- Mg2LaTaO6 (R-3, #148): GGA-PBEsol (remark: without LO-TO splitting) top zone-centre optical mode 761 1/cm
- Pt3Au2Cu (P-3m1, #164), ε_[1-100] = -1%, uniaxial: EAM (force field) (remark: without LO-TO splitting) top zone-centre optical mode 229 1/cm